Crystal; Space group; Method; Electronic DOS at the Fermi energy [per eV per atom]
C4 Sc1 Ta2 Ti1; #10; r2SCAN; 0.20
Ba1 In1 Rh1 Sr2; #123; r2SCAN; 0.62
In5 La4 Ru2; #10; r2SCAN; 0.67
Ag2 Co1 La6 Ni1; #148; r2SCAN; 1.06
Ba6 Cu2 Mg1; #71; r2SCAN; 0.69
TiGa2Al; I4/mmm; r2SCAN; 0.36
Sr4Au2Zn; R-3m; r2SCAN; 0.92
Cu1 Ni2 Pt5 Y2; #127; r2SCAN; 0.51
Ca3 Ga4 Sc1; #123; r2SCAN; 0.47
Nb1 Ta4 Ti5; #12; r2SCAN; 1.42
Ni12CuSb3; P4/mmm; r2SCAN; 0.40
YCr2O6; P-31m; r²SCAN+U; 0.28